Calculated properties

r2SCAN+rVV10 gives Ge_{Fe} in LiFeSi2O6 (C2/c) (1/4 substitution) (remark: not the ground state) a total magnetization of the cell of 14 μB and a maximum local spin moment of 3.903 μB.

r²SCAN gives P_{O} (3-fold site) in β-AgGaO2 (1/16 substitution) a total magnetization of the cell of 1 μB and a maximum local spin moment of 0.239 μB.

GGA-PBEsol predicts that C_{O} (next to 1 Ge) in Bi2Ge3O9 (P63/m) (1/18 substitution) has a total magnetization of the cell of 2 μB and a maximum local spin moment of 0.970 μB.

GGA-PBEsol predicts that Mg_{In}^0 (site 1 of 2) in MgIn2GeO6 (R3) (40-atom supercell) (remark: doubtful: the moment doesn't fit the electron count, so bands are partly filled on this k-mesh) has a total magnetization of the cell of 0.836 μB and a maximum local spin moment of 0.075 μB.

LDA predicts that Cu_{Zn} in Ca2ZnN2 (I4/mmm) (1/5 substitution) (remark: doubtful) has a total magnetization of the cell of 0.000 μB and a maximum local spin moment of 0.000 μB.

r²SCAN gives Ca_{Zr} in polar orthorhombic ZrO2 (12.5% Ca-doped) a total magnetization of the cell of 2 μB and a maximum local spin moment of 0.488 μB.

r²SCAN gives V_{B}^0 (site 1 of 2) in InAl3B2P6 (P3m1) (36-atom supercell) (remark: doubtful: the moment doesn't fit the electron count, so bands are partly filled on this k-mesh) a total magnetization of the cell of 1.375 μB and a maximum local spin moment of 0.191 μB.

r²SCAN gives Sb substituting for Rh in ZnRhF6 (R-3) (1 in 4) a total magnetization of the cell of 2 μB and a maximum local spin moment of 0.426 μB.

PBEsol+D3(BJ) gives a neutral Al vacancy (site 1 of 4) in Al7As4Sb3 (Imm2) (28-atom cell) (remark: doubtful) a total magnetization of the cell of 0.267 μB and a maximum local spin moment of 0.040 μB.

GGA-PBEsol gives Se_{In} in InNbO4 (P2/c) (1/4 substitution) a total magnetization of the cell of 1 μB.

GGA-PBEsol predicts that Ga_{Mg} (site 1 of 2) in Mg3MoN4 (Pmn21) (1/12 substitution) has a total magnetization of the cell of 0.991 μB and a maximum local spin moment of 0.173 μB.

r²SCAN predicts that Mn_{Zn} in Cd2HgZnTe4 (P-42m) (1/4 substitution) has a total magnetization of the cell of 5 μB and a maximum local spin moment of 4.508 μB.

vdW-DF2 gives V_{Cl}^0 in PbFCl-type CaHCl (P4/nmm) (48-atom supercell) a total magnetization of the cell of 1 μB and a maximum local spin moment of 0.042 μB.

OFR2 predicts that Cd_{Sn}^0 in Mg3CdSn2O8 (Imm2) (28-atom supercell) has a total magnetization of the cell of 1.999 μB and a maximum local spin moment of 0.308 μB.

r²SCAN gives V_{Cl}^0 in Cs2MnCl6 (Fm-3m) (36-atom supercell) a total magnetization of the cell of 13 μB and a maximum local spin moment of 3.680 μB.

r²SCAN predicts that Cl_{i}^0 in RbMgBiCl6 (P312) (27-atom supercell) has a total magnetization of the cell of 1 μB and a maximum local spin moment of 0.370 μB.